conversion of adsorbed CH3C(O)NCH and adsorbed oxygen into adsorbed CH3C(O)NC and adsorbed OH on Ru(10-15); optB88-vdW//rev-vdW-DF2 (remark: the same calculation in rev-vdW-DF2 missed its lab check); activation energy E_a (reference: reactants adsorbed separately) 1.42 eV